First-principles data

Within PBEsol on HSE06 geometries, Sr on the Hf site (Sr_Hf) in o-HfO2 (Pca2_1) (charge -1, spin 1/2, about C1 symmetry, nucleus: Hf with 7 O at 2.01 to 2.32 Å, 2.08 Å from the atom with the most spin) (remark: this charge is never the stable one; the electron may be partly the host's own; the isotropic part lacks core polarization) is found to have a ¹⁷⁷Hf Fermi contact hyperfine interaction of -16.9 MHz and a ¹⁷⁷Hf dipolar HFC A_dip (A∥ = A_iso + 2A_dip) of -0.73 MHz.
Within DD-PBE0 on HSE06 geometries, Ni on the Hf site (Ni_Hf) in zircon-type HfSiO4 (charge -1, spin 3/2, about Cs symmetry, nucleus: Hf with 8 O at 2.10 to 2.29 Å, 3.5 Å from the atom with the most spin, mean of 2 alike) (remark: hardly checked against measurements for such a metal; the isotropic part lacks core polarization) is found to have a ¹⁷⁷Hf Fermi contact hyperfine interaction of -2.61 MHz and a ¹⁷⁷Hf dipolar HFC A_dip (A∥ = A_iso + 2A_dip) of 0.15 MHz.
The C-W pair (C_O–W_Hf) in HfZrO4 (Pc) (polar orthorhombic phase, Hf and Zr in alternate (001) planes, charge +1, spin 1/2, on the O site with 2 Hf and 1 Zr at a mean 2.11 Å, about C1 symmetry, nucleus: Hf with 6 O at 2.03 to 2.23 Å and 1 C at 2.36 Å, 2.36 Å from the atom with the most spin) was studied in HSE06 (remark: hardly checked against measurements for such a metal; this charge is never the stable one; the isotropic part lacks core polarization), where its ¹⁷⁷Hf Fermi contact hyperfine interaction equals -10.4 MHz and its ¹⁷⁷Hf dipolar HFC A_dip (A∥ = A_iso + 2A_dip) equals -0.48 MHz.
Within HSE06, Hf on Al's site next to N on O's site in α-Al2O3 (R-3c) (charge +1, spin 1/2, about C1 symmetry, nucleus: Hf with 5 O at 1.97 to 2.14 Å and 1 N at 2.16 Å, part of the defect, 2.16 Å from the atom with the most spin) (remark: the isotropic part lacks core polarization) is found to have a ¹⁷⁷Hf Fermi contact hyperfine interaction of 44.0 MHz and a ¹⁷⁷Hf dipolar HFC A_dip (A∥ = A_iso + 2A_dip) of 9.84 MHz.